{"formula": "tetragonal BaSr2AlO4F", "sg": "I4/mcm", "xc": "DFT (r2SCAN)", "magnetic moment per atom [μB per atom]": 0.00}
{"formula": "TiSi2-type titanium digermanide", "xc": "DFT (r2SCAN)", "magnetic moment per atom [μB per atom]": 0.00}
{"formula": "tetragonal TiWN2", "sg": "P4/mmm", "xc": "DFT (r2SCAN)", "magnetic moment per atom [μB per atom]": 0.00}
{"formula": "MgZn4S5", "sg": "P3m1", "xc": "r2SCAN+rVV10", "magnetic moment per atom [μB per atom]": 0.00}
{"formula": "monoclinic MnNi3Ge2", "sg": "P21/m", "xc": "DFT (r2SCAN)", "magnetic moment per atom [μB per atom]": 0.00}
{"formula": "Zn2Ge2AsP3", "sg": "C2", "xc": "DFT (r2SCAN)", "magnetic moment per atom [μB per atom]": 0.00}
{"formula": "orthorhombic dicesium trisulfide", "sg": "Cmc21", "xc": "DFT (r2SCAN)", "magnetic moment per atom [μB per atom]": 0.00}
{"formula": "Na2GeTe4", "sg": "P21/c", "xc": "HSEsol", "magnetic moment per atom [μB per atom]": 0.00}
{"formula": "hexagonal BABF", "sg": "P-62c", "xc": "DFT (r2SCAN)", "magnetic moment per atom [μB per atom]": 0.00}
{"formula": "Sr2Fe(CN)2", "sg": "Ibam", "xc": "DFT (r2SCAN)", "magnetic moment per atom [μB per atom]": 0.00}
{"formula": "hexagonal Mn3Sb", "sg": "P63/mmc", "xc": "DFT (r2SCAN)", "magnetic moment per atom [μB per atom]": 0.00}
{"formula": "VW", "sg": "Pm-3m", "xc": "DFT (r2SCAN)", "magnetic moment per atom [μB per atom]": 0.00}
{"formula": "orthorhombic Mn2Co3Ga", "sg": "Cmmm", "xc": "DFT (r2SCAN)", "magnetic moment per atom [μB per atom]": 0.00}
{"formula": "trigonal CaZn2Sb2", "sg": "P-3m1", "xc": "HSEsol", "magnetic moment per atom [μB per atom]": 0.00}
{"formula": "tetragonal Gd2Ni2O5", "sg": "P4/mmm", "xc": "hybrid DFT (HSE06)", "remark": "the magnetic order is undecided", "magnetic moment per atom [μB per atom]": 0.00}
{"formula": "cubic cesium dodecaborate", "sg": "Fm-3", "xc": "DFT (r2SCAN)", "magnetic moment per atom [μB per atom]": 0.00}